Sr2SnO4 in No. 64, hole carriers | HSE06 with spin–orbit coupling | thermoelectric power (TEP) at 900 K with doping of 1e+18 per cubic centimetre 894 μV/K | thermoelectric power (TEP) at 900 K with doping of 1e+19 per cubic centimetre 696 μV/K | thermoelectric power (TEP) at 900 K with doping of 1e+20 per cubic centimetre 497 μV/K | thermoelectric power (TEP) at 900 K with doping of 1e+21 per cubic centimetre 302 μV/K
MnIrPtGa in No. 119 | DFT (r2SCAN) | Ir quadrupolar coupling constant CQ (absolute value) 295 MHz | highest nuclear quadrupole resonance frequency of iridium 148 MHz | electric field gradient Vzz at Pt 18.1 ×10²¹ V/m² | η of the EFG at Pt 0.00